Within r²SCAN ΔSCF on r²SCAN+rVV10 geometries, an O atom (in O2; bonded to O, and to Si of the surface; accepting an H bond from N) of reacted O3 (split into O2 (on Si) and H2NO (with NH2 from the slab, with no bond to the surface)) on β-Si3N4(0001) surface with 6.0 NH2 and 6.0 NH groups per nm² (coverage 0.67 × 10¹⁴ cm⁻²) (remark: its lab check passed, but had no case like this; other products may be lower; less sure, as electrons probably drifted into a level that the hole pulls down) is found to have an O 1s core-level binding energy (CLBE, from the surface's pre-adsorption vacuum level, aligned to one measured peak) of 536.70 eV.
F on C's site next to a vacancy of C in 4H-SiC (space group P63mc) (4H polytype, charge +2, spin 1/2, on the quasi-cubic site of C and the quasi-cubic site of C, about C1 symmetry, nucleus: Si with 3 C at 1.86 to 1.91 Å and 1 Si at 2.60 Å, 3.2 Å from the atom with the most spin) was studied in r²SCAN on HSE06 geometries, where its Voronoi spin population of the atom equals 0.190 electrons.
the gas-phase reaction InH2(OH) → InH(OH) + H was studied in ωB97M-V//PBE0-D3(BJ) (remark: not checked against measurements), where its bond dissociation enthalpy, ΔH_298 equals 294.1 kJ mol⁻¹, its ΔG (298 K, 1 bar) equals 260 kJ mol⁻¹, its ΔG (500 K, 1 bar) equals 236 kJ mol⁻¹ and its ΔG (700 K, 1 bar) equals 212 kJ mol⁻¹.
Within HSE06+rVV10 on r²SCAN+rVV10 geometries, Ag on pristine free-standing 1L h-BN (single atom) (remark: the same calculation in r2SCAN+rVV10 missed its lab check) is found to have an adsorption energy at the most stable site, relative to the isolated atom (positive = bound) of 0.18 eV and an energy of the transition state for crossing the sheet, with the free atom as zero of 9.14 eV.
Within ωB97M-V/SMD//B3LYP-D4, the second intermediate in the aqueous cleavage of the Si-N bond of SiF3-N(SiH3)2 (a cluster model of silicon nitride) by acid hydrolysis with H3O⁺ (3 further explicit waters, etchant at 1 mol/L, associative path; at this point: adduct) is found to have a Wiberg index of the scissile Si–N bond to the leaving group of 0.74, an intrinsic atomic orbital (IAO) charge on the Si center of 1.96 e, an IAO atomic charge on the departing N atom of -1.34 e and a Wiberg bond index of the newly formed Si–O bond of 0.64.
An Au substitutional on Ti in cubic TiN (space group Fm-3m, cubic) was studied in RPBE on r²SCAN geometries (remark: not checked against measurements), where its dissolution energy of Au with elemental bulk Au and Ti as reference states equals 7.93 eV.
Within r²SCAN + T-matrix and Boltzmann transport, an Y substitutional on B in cubic BN (space group F-43m, cubic) (with 1 × 10²⁰ cm⁻³ of charge-neutral defects) (remark: this method missed its lab check) is found to have a lattice thermal conductivity κ_L at 300 K in the mass-only approximation for defect scattering of 343 W/mK and a κ_L (300 K, defect IFC perturbation only) of 291 W/mK.
the gas-phase ion-pair dissociation e⁻ + Al(GeH3)Cl2 → Al(GeH3)Cl⁺ + Cl⁻ + e⁻ was studied in B2GP-PLYP-D3(BJ)//ωB97X-D3(BJ) (remark: not checked against measurements), where its thermochemical threshold at 0 K equals 8.16 eV.
Within DFT-PBEsol, the band of the symmetric Si-H stretch of SiH2 bonded to Ge and Si (one mode per cell) at the reacting site before the step SiH2* → SiH* + H* (bridging neighbouring atoms of two dimers in one row (Si and Ge)) on otherwise clean Si(001)-2×1 (2.4 nm² cell) (remark: not checked against measurements) is found to have an IR intensity per cell with the field normal to the surface of 27 km/mol.
the elementary step cyclo[C(C)CHCHCHCH]* + O* -> cyclo[C(C)CCHCHCH]* + OH* on the Ru(0001) surface was studied in harmonic transition-state theory on r²SCAN+rVV10//rev-vdW-DF2 (remark: the same calculation in rev-vdW-DF2 missed its lab check on barriers), where its log10 k_fwd (s⁻¹ per site, unit coverages) at 200 °C equals -5.7, its log10 k_fwd (s⁻¹ per site, unit coverages) at 300 °C equals -2.4, its log10 k_fwd (s⁻¹ per site, unit coverages) at 400 °C equals 0.0 and its log10 of the site-normalized backward rate constant in s⁻¹ at unit coverages, 300 °C equals 5.9.
Within one-shot HSE06 on r²SCAN+rVV10 orbitals and geometries, the 10-cation-layer free-standing (11-20) slab of hexagonal wurtzite ZnO (P63mc) (each surface carrying 4 added H2O per 29 Å²) (remark: the same calculation in r2SCAN+rVV10 missed its lab check) is found to have a surface energy (mean of both faces, relative to the crystal and free H2O at 0 K) of -0.58 J/m2 and an energy of adsorption on the initially bare film, per H2O (negative when energetically favoured) of -0.733 eV.
Within DD-PBE0, hydrogen interstitial (H_i) in amorphous In-Ga oxide with In:Ga = 2:1 (180-atom supercell, sample 3, E_F at the CBM, referenced to ½H2) (remark: a learned potential made the glass; the activation energy is too high, to judge by measurements) is found to have a formation energy of the most stable site plus percolation barrier for migration, charge +1 of 0.43 eV.
Within DFT-r2SCAN, the polar Pca2₁ phase of Hf0.5Zr0.5O2 with 12.5 cat.% Dy and compensating vacancies on 3.12% of O sites (fully relaxed, one Hf14Zr14Dy4O62 special quasirandom structure (SQS), single-domain, x_1 along the long axis and x_3 along P, with P referenced to fluorite) (remark: not checked against measurements; functionals disagree widely) is found to have a d33 of -0.6 pm/V and a d33,f piezo coefficient of a clamped thin film (c-axis direction) of -1.37 pm/V.
an isolated system of one neutral technetium atom and one neutral lead atom (lowest-lying state found, central collision (b = 0), energy in the centre-of-mass frame) was studied in scalar-relativistic r²SCAN (remark: not checked against measurements; r2SCAN's free Tc atom has a configuration that isn't the lowest in CCSD(T); lacks spin-orbit coupling, which matters here), where its distance of closest approach at 1 eV equals 2.045 Å, its distance of closest approach at 3 eV equals 1.959 Å, its distance of closest approach at 10 eV equals 1.784 Å, its distance of closest approach at 30 eV equals 1.552 Å and its distance of closest approach at 100 eV equals 1.258 Å.
monolayer MoS2 with 8.6 H per nm² adsorbed (periodic surface cell, 1.40 nm² in area) was studied in rev-vdW-DF2//r²SCAN+rVV10 (remark: a rebuilt layer, which a real surface needn't reach), where its modification-induced vacuum level shift, measured against the potential deep inside the slab equals -0.38 eV.
One NO molecule in hydrogenated amorphous silicon carbonitride (SiCN:H) with 39% H (modelled as Si36N22C28H54) (at one cell's lowest site, centred 2.8 Å from the nearest atom of the undisturbed glass, closest contact N to H 2.51 Å) was studied in r²SCAN+rVV10 (remark: not checked against measurements; the glass is a bond-switching model; the search can miss sites where the gas takes an electron or reacts), where its solution energy (relative to the free gas, negative if bound) equals -0.36 eV and its zero-point energy (ZPE) contribution to the energy of solution equals 0.02 eV.
The reaction Ru(tmm)(CO)3 → Ru(tmm)(CO)2* + CO (Ru(tmm)(CO)3 = tricarbonyl(trimethylenemethane)ruthenium) at a full inhibitor layer of (dimethylamino)trimethylsilane (bound by SiMe3(NMe2) + H* → SiC3H9* + C2H7N; 2.5 per nm²) on model ruthenium native oxide, disordered RuO2 on Ru(0001), OH density 3.8 per nm² (1.57 nm² of surface per supercell) was studied in optB88-vdW//r²SCAN+rVV10 (remark: not checked against measurements; a surface atom is drawn up, over an unknown barrier; its electronic state is in doubt; one patch of a glass that a learned potential made), where its E(separated products) − E(separated reactants) equals 1.56 eV.
the reaction MoO2Cl2(g) + 2/9 (CH3)3CNH2(g) → Mo(s) + 8/9 CO2(g) + 1/9 N2(g) + 2 HCl(g) + 2/9 H2O(g) was studied in optB88-vdW//rev-vdW-DF2 (remark: this method missed its lab check, putting depositions too far uphill), where its ZPE-uncorrected reaction energy (electronic energies only) equals 2.10 eV, its reaction free energy ΔG(T = 200 °C, p_i = 1 bar for each gas) equals 0.70 eV, its reaction free energy ΔG(T = 300 °C, p_i = 1 bar for each gas) equals 0.45 eV and its reaction free energy ΔG(T = 400 °C, p_i = 1 bar for each gas) equals 0.20 eV.
Within RPBE//rev-vdW-DF2, the reaction CH3CH2CHCH2* → CH3CHCHCH2* + H* on Rh(211) is found to have an activation energy (E_a) relative to the adsorbed reactant state of 0.16 eV and an E_TS − E(gas-phase reactant) of -0.53 eV.
The etch step (*O)3SiF + CHF3(g) → (*O)2SiF2 + *OCHF2 (CHF3 breaking the Si-O back bond) on amorphous SiO2 with a surface OH density of 4.1 nm⁻² (fourfold-coordinated Si, initially 1.58 Å from F and 1.60/1.61/1.63 Å from its O neighbors, 1.63 Å bond dissociates, 1.45 nm² simulation cell) was studied in rev-vdW-DF2//r²SCAN+rVV10 (remark: not checked against measurements; one patch of a glass that a learned potential made; one site of one small amorphous model; the reference surface relaxed to a lower form; the surface is metastable, as it has a lower form), where its energy of adsorption before reaction (negative = favourable) equals -0.31 eV and its energy change on forming the product from the separated reactants equals -1.36 eV.
Within r²SCAN+rVV10, Cu on free-standing 1L h-BN with an H-passivated single-ring hexavacancy, one H on each of its 6 edge atoms (remark: not checked against measurements) is found to have an energy barrier for passing through the monolayer from the landing site of 0.61 eV.
An O atom (bonded to 3 Ga; 2.62 Å from the defect) at an O vacancy holding one H (charge +1; as H on metal; the missing O was bonded to 3 Ga; nearest metals Ga at 1.7 Å, Ga at 2.0 Å, Ga at 2.7 Å, Zn at 3.2 Å and Zn at 3.2 Å) in amorphous Ga-Zn oxide (Ga:Zn = 1:1) was studied in DFT-r2SCAN (remark: not checked against measurements; a learned potential made the glass; without the cell's charged background, about 0.2 eV higher per unit of positive charge; with the core hole its sign may differ), where its initial-state oxygen 1s core-electron binding energy minus its mean value in the film without defects equals 0.72 eV and its initial-state O 1s core-level shift (CLS) from the same atom's binding energy in the pristine structure equals 0.06 eV.
tetragonal PdHf2 (space group I4/mmm, tetragonal) (at the r2SCAN equilibrium geometry) was studied in PBEsol + Boltzmann transport with a constant mean free path (remark: not checked against measurements), where its orbital contribution to the transverse MR ratio (3-axis avg., B·λ = 100 T·nm) equals 0.60 %, its orbital contribution to the transverse MR ratio (3-axis avg., B·λ = 1000 T·nm) equals 22 %, its three-axis-averaged longitudinal orbital magnetoresistance at Bλ = 100 T·nm equals 0.33 % and its three-axis-averaged longitudinal orbital magnetoresistance at Bλ = 1000 T·nm equals 13 %.
[AsO3(HO2)]2- (solvent: water) (tetrahedral, singlet, ligand bound by 1 O, protonated at O; ligand, in any protonation state: peroxide) was studied in ωB97M-V/SMD//B3LYP-D4 with no outer waters, where its IAO net charge q(As) equals 2.04 e, its sum of IAO partial charges over the atoms of the HO2 ligand equals -0.64 e, its IAO charge q(O_oxo), mean per ligand equals -1.13 e and its q_IAO(most positive H) equals 0.382 e.
Within rev-vdW-DF2, free-standing 1T-HfSe2 monolayer with Cr at the Hf site (remark: a shallow level, mostly set by the cell's size; depends on the cell's size; such values missed their lab check) is found to have an acceptor level (0/−) above E_v of 0.18 eV, an acceptor level (0/−) below E_c of 0.39 eV and a (0/-1) transition level referenced to vacuum of -5.51 eV.
Within PBE0-D3(BJ) on r²SCAN+rVV10 geometries, one N2 molecule in Si27C18O45H54 supercell representing low-k OSG (SiCOH) with 2 terminal methyls per 3 Si (lowest-energy interstitial site of one cell, centre 2.82 Å from the nearest pristine host atom, shortest contact with the host N···H 2.68 Å) (remark: not checked against measurements; the glass is a bond-switching model) is found to have a solution energy (relative to the free gas, negative if bound) of -0.24 eV.
Within DD-r²SCAN, the complex formed by a W substitutional on Hf and a missing O atom in baddeleyite-type HfO2 (most stable geometry for each charge state) (remark: the supercell may bias an open shell's anisotropy; not checked against measurements) is found to have a lowest principal value of the force dipole tensor at defect charge q = 0 (positive when it dilates the crystal) of -7.1 eV, a median of the three elastic dipole tensor eigenvalues for the defect with charge 0 (positive when the crystal tends to expand) of -4.5 eV and a highest principal component of the elastic dipole tensor, P_max (charge state 0, positive for expansion of the host) of -3.8 eV.
The reaction BuPO3H2* → BuPO3H2 at a full inhibitor layer of butylphosphonic acid (bound by BuPO3H2 + OH* → PC4H10O3* + H2O; 3.4 per nm²) on amorphous TiO2 with 4.1 OH/nm² (1.46 nm² of surface per supercell) was studied in transition-state theory on HSE06-D3(BJ)//r²SCAN+rVV10 (remark: r2SCAN+rVV10 missed its lab check on layers' densities and losses; from a constrained structure, not a true saddle; one patch of a glass that a learned potential made; the loss may only thin the layer; with estimated vibrations), where its log10 of the net rate per site in s⁻¹ at 150 °C, ignoring competing reactions equals -12.3, its log10 of the net rate per site in s⁻¹ at 250 °C, ignoring competing reactions equals -5.9, its log10 of the net rate per site in s⁻¹ at 350 °C, ignoring competing reactions equals -1.6 and its log10 of the net rate per site in s⁻¹ at 450 °C, ignoring competing reactions equals 1.5.
hexagonal Cu4Hf3Si2 (space group P-62m, hexagonal) (at the r2SCAN equilibrium geometry) was studied in r²SCAN+SOC, where its ρ₀λ product along a (constant mean free path approximation) equals 28.2 ×10⁻¹⁶ Ω m², its resistivity–mean free path product for transport along c, constant-λ approximation equals 27.9 ×10⁻¹⁶ Ω m² and its ρ·λ (constant-MFP model, with ρ taken as 3/Tr σ) equals 28.1 ×10⁻¹⁶ Ω m².
Within harmonic transition-state theory on rev-vdW-DF2, the splitting of surface-bound SiCl2N(C(CH3)(NCH3))(CH3) into surface-bound SiClN(C(CH3)(NCH3))(CH3) and one Cl adatom on the CoSi2(111) slab terminated by silicon (remark: this method missed its lab check on barriers) is found to have a log₁₀ of the forward rate constant k_f (s⁻¹) at 200 °C of 6.4, a log₁₀ of the forward rate constant k_f (s⁻¹) at 300 °C of 7.6, a log₁₀ of the forward rate constant k_f (s⁻¹) at 400 °C of 8.4 and a log10 of the site-normalized backward rate constant in s⁻¹ at unit coverages, 300 °C of 8.9.
An O atom (neighbours Ga at 1.93 Å (which has 4 O), In at 2.02 Å (5 O), In at 2.09 Å (5 O); 2.4 Å from the defect) at an O vacancy holding two H (charge 0; as two H on metals; the missing O was bonded to 2 In, 1 Ga and 1 Zn; nearest metals Ga at 2.2 Å, Zn at 2.2 Å, In at 2.2 Å, In at 2.3 Å and In at 3.6 Å) in amorphous multicomponent oxide with In, Ga and Zn cations in a mole ratio of 10:1:1 was studied in DFT-r2SCAN (remark: such values missed their lab check; a learned potential made the glass), where its ¹⁷O quadrupole coupling constant (C_Q) equals 6.25 MHz and its asymmetry parameter of the nuclear quadrupole interaction equals 0.28.
The Ga self-interstitial in beta-Ga2O3 (space group C2/m, monoclinic) (charge state +1) was studied in DFT-r2SCAN (remark: such values missed their lab check), where its initial-state chemical shift of the oxygen 1s binding energy with respect to the defect-free host, averaged over 2 atoms 2.0 Å from the defect centre (3rd of 3 environments at that distance in descending order of value) equals 0.17 eV, its initial-state ΔE_B(O 1s) w.r.t. perfect crystal (one atom at r = 2.0 Å from defect center, 2nd highest value of 3 site types at this r) equals 0.30 eV, its initial-state ΔE_B(O 1s), defective minus perfect crystal, for a single atom 2.0 Å from the defect centre (highest signed value of 3 site types there) equals 1.20 eV, its O 1s binding energy shift relative to defect-free bulk in the initial-state approximation (single atom 3.1 Å from the defect centre) equals 0.59 eV, its initial-state E_B(defective) − E_B(pristine) for O 1s, averaged over 2 atoms 3.2 Å from the defect center equals 0.53 eV and its O 1s binding energy shift relative to defect-free bulk in the initial-state approximation (single atom 3.4 Å from the defect centre) equals 0.21 eV.